r²SCAN gives MgZrO3 (01-12) (R3c, no. 161) (remark: may be polar) a γ_surf of 1.89 J/m^2.

r²SCAN gives Sr2CaO3 (010) (Fddd, no. 70) a γ_surf of 0.64 J/m^2.

r²SCAN predicts that Hf3Ni7 (101) (P-1, no. 2) (without spin polarization) has a γ_surf of 2.40 J/m^2.

r²SCAN predicts that Fe4Ni (011) (Fmmm, no. 69) has a γ_surf of 2.46 J/m^2.

r²SCAN predicts that the (301) surface of ScAu8 (I4/mmm) has a γ_surf of 0.89 J/m^2.

r²SCAN+U gives the (100) surface plane of spiroffite (Mn2Te3O8) a γ_surf of 0.45 J/m^2.

r²SCAN+rVV10 gives AlSiCN (10-11) (P3m1, no. 156) (remark: may be polar) a γ_surf of 3.48 J/m^2.

r²SCAN gives Ti3AsN (131) (Cmcm, no. 63) a γ_surf of 1.76 J/m^2.

r²SCAN+rVV10 predicts that AgAlSnSe4 (211) (I-4, no. 82) has a γ_surf of 0.59 J/m^2.

r²SCAN gives Pb2HfTiO6 (110) (I4mm, no. 107) a γ_surf of 0.93 J/m^2.

r²SCAN+rVV10 predicts that SnI2Br2 (31-1) (C2/c, no. 15) has a γ_surf of 0.12 J/m^2.

r²SCAN gives half-Heusler TiRhSb (210) a γ_surf of 1.85 J/m^2.

r²SCAN gives the (112) surface of K2BaF4 (I41/amd) a γ_surf of 0.40 J/m^2.

r²SCAN gives Hf6Fe5Cu (100) (Immm, no. 71) a γ_surf of 2.19 J/m^2.

r²SCAN+rVV10 gives NaAcS2 (102) (I41/amd, no. 141) (remark: perhaps lowered by a distortion) a γ_surf of 0.65 J/m^2.

r²SCAN+U predicts that the (100) surface of MgFeGaO4 (P4122) has a γ_surf of 1.80 J/m^2.

r²SCAN gives CuAl2-type Fe2B (312) a γ_surf of 2.73 J/m^2.

r²SCAN predicts that the (301) surface of Ti10OsSb5 (I422) has a γ_surf of 1.51 J/m^2.

r²SCAN predicts that MnAl5 (10-14) (R-3c, no. 167) has a γ_surf of 1.13 J/m^2.

r²SCAN predicts that fluorite-type PtAl2 (331) (Fm-3m, no. 225) has a γ_surf of 1.49 J/m^2.

r²SCAN predicts that the (211) surface of Ta2ReOs (Fm-3m) has a γ_surf of 3.11 J/m^2.

r²SCAN predicts that CaNi4O8 (0001) (R-3m, no. 166) has a γ_surf of 0.91 J/m^2.

r²SCAN predicts that ZrTaN3 (111) (Ibca, no. 73) has a γ_surf of 1.26 J/m^2.

r²SCAN predicts that D019 Sc3In (10-10) has a γ_surf of 1.27 J/m^2.